{"formula": "rock-salt VC", "sg": "Fm-3m", "case": "(001) surface, 10.3 Å film", "xc": "DFT-r2SCAN", "surface energy [J/m2]": 1.38, "experimental value": "VC (Fm-3m): mean surface energy = 1.35 J/m²"}
{"formula": "EuGe2-type CaSi2", "sg": "P-3m1", "case": "(11-20) surface, 7.8 Å film", "xc": "MACE-MPA-0 (machine-learned potential)", "surface energy [J/m2]": 0.78}
{"formula": "(110)-oriented zinc-blende BP surface", "sg": "F4̄3m, #216", "case": "14.4 Å thick film", "xc": "SevenNet-l3i5 (machine-learned potential)", "surface energy [J/m2]": 1.56}
{"formula": "(112̄0)-oriented ordered Hf₀.₂₅Zr₀.₇₅ surface", "sg": "P6̄m2, #187", "case": "6.4 Å thick film", "xc": "RPBE", "remark": "doubtful: it includes the strain energy of another functional's geometry", "surface energy [J/m2]": 1.58}